DFT results

## initially bare α-quartz SiO2(0001), closed by siloxane bridges, after replacing 0.7 O per nm² by 2 Cl each, 1.44 nm² cell
HSE06//r²SCAN+rVV10 results
highest occupied level of the slab's upper half (relative to vacuum): -9.01 eV
lowest unoccupied level of the slab's upper half (relative to vacuum): -1.35 eV

## H-terminated Si(110) (one H per top Si atom) with 4.8 H per nm² replaced by Br, lateral cell area of 1.25 nm²
HSE06//r²SCAN+rVV10 results
remark: r2SCAN+rVV10 missed its lab check on level shifts
highest occupied level of the slab's upper half (relative to vacuum): -5.81 eV
lowest unoccupied level of the slab's upper half (relative to vacuum): -4.20 eV

## rearranged, initially bare β-Ga2O3(010) with 0.7 O/nm² each replaced by 2 Cl, lateral cell area of 1.37 nm²
HSE06//r²SCAN+rVV10 results
remark: a rebuilt layer, which a real surface needn't reach
highest occupied level of the slab's upper half (relative to vacuum): -7.62 eV
lowest unoccupied level of the slab's upper half (relative to vacuum): -4.30 eV

## rearranged OH-bearing amorphous InGaZnO4 slab with 0.9 Cl atoms per nm² in place of OH, lateral cell area of 1.16 nm²
HSE06//r²SCAN+rVV10 results
remark: one patch of a glass that a learned potential made
highest occupied level of the slab's upper half (relative to vacuum): -7.93 eV
lowest unoccupied level of the slab's upper half (relative to vacuum): -4.43 eV

## Si0.5Ge0.5(100)-(2×1) surface with one Cl on each dimer atom, after F has replaced 0.8 Cl per nm², lateral cell area of 1.23 nm²
r²SCAN+rVV10 results
remark: one random arrangement of the alloy; this method missed its lab check on level shifts
highest occupied level of the slab's upper half (relative to vacuum): -6.36 eV
lowest unoccupied level of the slab's upper half (relative to vacuum): -5.08 eV

## initially bare β-Si3N4(10-10), after replacing 2 N by 3 O at 0.8 places per nm², 1.32 nm² cell
HSE06//r²SCAN+rVV10 results
remark: a rebuilt layer, which a real surface needn't reach
highest occupied level of the slab's upper half (relative to vacuum): -6.13 eV
lowest unoccupied level of the slab's upper half (relative to vacuum): -3.00 eV

## hydroxylated rutile SnO2(110), with 4.7 terminal OH and 4.7 bridging OH per nm², after adsorbing 0.8 HF per nm², 1.29 nm² cell
r²SCAN+rVV10 results
remark: sensitive to the slab's thickness
highest occupied level of the slab's upper half (relative to vacuum): -7.59 eV
lowest unoccupied level of the slab's upper half (relative to vacuum): -5.30 eV

## initially bare AlN(10-10) after substitution of 1.1 N per nm², each by 3 Cl, lateral cell area of 0.93 nm²
HSE06//r²SCAN+rVV10 results
highest occupied level of the slab's upper half (relative to vacuum): -7.71 eV
lowest unoccupied level of the slab's upper half (relative to vacuum): -3.21 eV

## GaN(0001) with 3.8 × 10¹⁴ HCl/cm² adsorbed on an initial termination of 75% Ga–OH and 25% Ga–H2O, lateral cell area of 1.05 nm²
r²SCAN+rVV10 results
remark: a rebuilt layer, which a real surface needn't reach; the polar slab has an unscreened field; the starting surface has a lower form
highest occupied level of the slab's upper half (relative to vacuum): -7.91 eV
lowest unoccupied level of the slab's upper half (relative to vacuum): -4.54 eV

## TiO2(110) (rutile, initially clean) + 3.5 HCl(ads) per nm², lateral cell area of 1.15 nm²
r²SCAN+rVV10 results
remark: a rebuilt layer, which a real surface needn't reach; sensitive to the slab's thickness
highest occupied level of the slab's upper half (relative to vacuum): -7.93 eV
lowest unoccupied level of the slab's upper half (relative to vacuum): -5.59 eV

## initially pristine α-Al2O3(0001) after substitution of 2 Br for each of 2.9 O atoms per nm², lateral cell area of 1.37 nm²
HSE06//r²SCAN+rVV10 results
remark: a rebuilt layer, which a real surface needn't reach
highest occupied level of the slab's upper half (relative to vacuum): -8.19 eV
lowest unoccupied level of the slab's upper half (relative to vacuum): -3.61 eV

## a rearranged form of bare monoclinic HfO2(001), after replacing 0.9 O per nm² by 2 Cl each, 1.05 nm² cell
r²SCAN+rVV10 results
highest occupied level of the slab's upper half (relative to vacuum): -8.20 eV
lowest unoccupied level of the slab's upper half (relative to vacuum): -3.45 eV

## initially clean bixbyite In2O3(111) with 6.8 O atoms per nm² each replaced by 2 Br, lateral cell area of 1.78 nm²
r²SCAN+rVV10 results
remark: a rebuilt layer, which a real surface needn't reach
highest occupied level of the slab's upper half (relative to vacuum): -7.31 eV
lowest unoccupied level of the slab's upper half (relative to vacuum): -5.03 eV